DFT results

DFT (LDA) run on In5MnPt6 (space group Immm) finished: net magnetic moment = 0.35 μB per atom
OFR2 run on MgVBr6 (space group R-3) finished: net magnetic moment = 0.12 μB per atom
DFT-PBEsol run on Pt3Ni3Mg2 (space group Pmmm) finished: net magnetic moment = 0.25 μB per atom
DFT-HSE06 run on Ti2Cu3 (space group I4/mmm), biaxially strained by -1% in the (001) plane (remark: doubtful: the k-mesh, or the interpolation on it, may be too coarse) finished: net magnetic moment = 0.29 μB per atom
DFT-PBEsol run on Ni5Ge (space group C2/m) finished: net magnetic moment = 0.06 μB per atom
SCAN+rVV10 run on TiMn2 (space group Fd-3m), spins parallel finished: net magnetic moment = 0.50 μB per atom
rSCAN run on AlNiO3 (space group R3c) finished: net magnetic moment = 0.20 μB per atom
DFT-PBEsol run on MnFe6Ge (space group P-6m2), ε_[11-20] = +2.4%, uniaxial (remark: doubtful) finished: net magnetic moment = 0.78 μB per atom
optB86b-vdW run on Fe2Rh5Pt (space group I4/mmm) finished: net magnetic moment = 0.95 μB per atom
TM run on Rb2MoWCl12 (space group R-3m) finished: net magnetic moment = 0.12 μB per atom
DFT-HSE06 run on Ni5Co2Sn (space group I4/mmm), at 10 GPa finished: net magnetic moment = 0.87 μB per atom
DFT-PBEsol run on Mn8Zn (space group I4/mmm) (remark: doubtful) finished: net magnetic moment = 0.51 μB per atom
HISS run on ordered VSe1.5Te0.5 (space group R3m) finished: net magnetic moment = 0.35 μB per atom
DFT-PBEsol run on NbCo2Pb (space group Fm-3m), lattice parameters set to NbCo2Sn values finished: net magnetic moment = 0.37 μB per atom
DFT-HSE06 run on MnFePd2 (space group I4/mmm), lattice parameters set to TiFePd2 values finished: net magnetic moment = 2.05 μB per atom
DFT-r2SCAN run on Rb2CuVCl6 (space group P-3m1) (remark: doubtful) finished: net magnetic moment = 0.20 μB per atom
r2SCAN+rVV10 run on TiMn2S6 (space group C2/m) finished: net magnetic moment = 0.67 μB per atom
TM run on Co3Ni (space group I4/mmm) finished: net magnetic moment = 1.43 μB per atom
DFT-r2SCAN run on VZn5Ag2 (space group I4/mmm) finished: net magnetic moment = 0.15 μB per atom
OFR2 run on Heusler MnCo2Si (space group Fm-3m) finished: net magnetic moment = 1.25 μB per atom [measured: saturation moment per atom 1.25 μB (L2_1 Heusler)]
DFT-r2SCAN run on Rh4NiFe5 (space group P3m1) finished: net magnetic moment = 1.67 μB per atom
WC run on CrRh (space group Pm-3m) finished: net magnetic moment = 1.53 μB per atom
DFT-r2SCAN run on Ir3WO8 (space group Immm) finished: net magnetic moment = 0.10 μB per atom
DFT-PBEsol run on WV3O8 (space group Cmmm), biaxially strained by -1% in the (001) plane finished: net magnetic moment = 0.39 μB per atom